First-principles data

Q: What does r2SCAN+rVV10 give for MeOH adsorbed on GaN(10-10), with one F on each top Ga and one H on each top N (molecular adsorption, coverage 1.01 nm⁻²)?
A: The shortest donor-H-to-acceptor distance in N-H···O hydrogen bonds from the surface is 2.04 Å, the largest change in C-O bond length on adsorption is 0.014 Å, the largest change in O-H bond length on adsorption is 0.007 Å and the largest change in C-H bond length on adsorption is -0.003 Å.

Task: estimate the result of a collision-limit estimate on ωB97M(2)//PBE0-D3(BJ) for the gas-phase reaction Mo(PF3)6 → Mo(PF3)5 + PF3 (remark: not checked against measurements).
Answer: log10 of the upper-bound first-order rate constant (s⁻¹) in the high-pressure limit at 200 °C -0.1

Task: estimate the transition-state theory on r2SCAN+rVV10 result for one He atom in amorphous SnO2 (at one cell's bottleneck, in a ring of 4 Sn and 4 O atoms, centred 1.56 Å from the nearest atom of the undisturbed glass, closest contacts He to O 1.96 Å and He to O 1.98 Å) (remark: not checked against measurements; a learned potential made the glass; uncertain by an order of magnitude or more; a real film may be far more permeable).
Answer: log10 permeability coefficient (mol m⁻¹ s⁻¹ Pa⁻¹) for that cell at 25 °C, dilute gas -44.8, log10 permeability coefficient (mol m⁻¹ s⁻¹ Pa⁻¹) for that cell at 200 °C, dilute gas -33.2 and log10 permeability coefficient (mol m⁻¹ s⁻¹ Pa⁻¹) for that cell at 400 °C, dilute gas -27.3

Q: What does HSE06 ΔSCF on r2SCAN geometries give for a Zn atom (neighbours O at 1.86, 1.98, 2.05 and 2.12 Å; nearest metal Ga at 2.50 Å; 2.67 Å from the defect) at an O vacancy (charge +2; the missing O was bonded to 1 Ga and 2 Zn; nearest metals Zn at 2.0 Å, Zn at 2.7 Å, Ga at 2.7 Å, Zn at 2.8 Å and Zn at 3.0 Å) in amorphous Ga-Zn-O with Ga:Zn = 1:5 (remark: not checked against measurements; a learned potential made the glass; includes a lasting rearrangement of the glass; without the cell's charged background, about 0.2 eV higher per unit of positive charge)?
A: The Zn 2p core-level shift (CLS) from the mean Zn binding energy in the pristine film is 0.53 eV.

Q: What does PBEsol on HSE06 geometries give for a pair made of a S dopant on a C site and a B dopant on a C site (SC–BC) in 4H-silicon carbide (4H polytype, charge 0, spin 1/2, on the hexagonal site of C and the quasi-cubic site of C, about C1 symmetry, nucleus: Si with 4 C at 1.88 to 1.90 Å, 2.73 Å from the atom with the most spin) (remark: probably depends on the cell's size; the isotropic part lacks core polarization)?
A: The Fermi-contact hyperfine coupling a for silicon-29 is 1.76 MHz and the A_dip(²⁹Si) (A∥ = A_iso + 2A_dip) is -2.13 MHz.

Task: estimate the r2SCAN on HSE06 geometries result for a Mo dopant on an In site (MoIn) in bixbyite indium oxide (Ia-3) (charge +2, spin 1/2, on the In site with 6 O at a mean 2.19 Å, about C2 symmetry, nucleus: In with 6 O at 2.11 to 2.29 Å, 3.39 Å from the atom with the most spin, mean of 2 alike).
Answer: CQ(¹¹⁵In) 123 MHz and Voronoi atomic spin population ρ 0.012 electrons

Q: What does rev-vdW-DF2 give for the reaction NiCp2* → Ni(Cp)* + (Cp)* on Ni/Si-terminated NiSi(111) precovered with 3.9 I per nm² (cell cross-section 1.54 nm^2) (remark: this method missed its lab check on clean surfaces' barriers; the layer rearranges into a higher form than its reference, and a lower one may exist; DFT didn't follow the whole path)?
A: The Ea from the adsorbed reactant is 1.21 eV.

Task: estimate the one-shot HSE06 on r2SCAN+rVV10 orbitals and geometries result for a free-standing HfO2 slab (parent phase: monoclinic P21/c, orientation: (-111), cation layers: 6) (with 2 H2O taken up on each face, doped with 1 La for Hf and 1 interstitial H per 44 Å² cell, dopants in the second cation layer) (remark: not checked against measurements; sensitive to the arrangement of H; the k-mesh can miss a band edge).
Answer: ionization energy (IE) on the side nearer the dopant atoms 7.05 eV, ionization potential on the side away from the dopants 7.30 eV, EEA at the dopant-side face 1.23 eV, electron affinity of the far surface 1.48 eV and calculated band gap (counting any surface states) 5.8 eV

Q: What does DD-r2SCAN give for a pair made of a H interstitial and a W dopant on a Hf site (H_i–W_Hf) in ordered Hf0.5Zr0.5O2 (Pc) (net spin moment: 2 μB for charge +1, 1 μB for charge 0, metastable defect configuration for charge +1) (remark: a lower electronic state was found; one vibration describes it poorly; such values missed their lab check)?
A: The electron–phonon coupling strength (Huang–Rhys factor) in charge state +1, from the geometry of charge state 0 is 39, the effective phonon energy at charge +1, +1/0 configuration coordinate is 85 meV and the effective phonon energy at charge 0, +1/0 configuration coordinate is 92 meV.

Task: estimate the r2SCAN result for interstitial Si near the interface of HfO2/SiO2 on Si(001) (2.6 Å into the amorphous SiO2 from interface 1, the upper (001) face of Si against SiO2, bonded to 2 O at charge +2, bonded to 1 O + 2 Si at charge -2) (remark: one site in one model; includes a wider rearrangement of the stack; the defect moves or rebonds away from this site; not converged with the cell's size; the same calculation in HSE06 missed its lab check).
Answer: U_eff = E(q+1) + E(q−1) − 2E(q) at q = -1 0.04 eV

Q: What does r2SCAN+rVV10 give for the 8-formula-unit CaTiO3 perovskite supercell with 1 Nd substituted for Ca and 1 Al for Ti (single stress-free SQS cell, P1, axes apc ≤ bpc ≤ cpc) (remark: not checked against measurements; the perovskite cell's tilts and polarity may come from its cation order)?
A: The mean angle subtended at a shared anion by adjacent octahedral cations is 155.6 ° and the greatest deviation of any interaxial angle from 90° is 0.6 °.

Q: What does r2SCAN give for an O atom (bonded to 2 In and 2 Zn; 3.19 Å from the defect) at an O vacancy (charge 0; the missing O was bonded to 1 In and 3 Zn; nearest metals Zn at 1.6 Å, Zn at 1.8 Å, Zn at 1.8 Å, In at 2.6 Å and Zn at 3.1 Å) in amorphous In-Zn oxide (In:Zn = 1:3) (remark: not checked against measurements; a learned potential made the glass; with the core hole its sign may differ)?
A: The O 1s binding energy shift without final-state effects, relative to the O average in the defect-free film is -0.04 eV and the defect-induced initial-state shift in the O 1s binding energy of the same atom is 0.01 eV.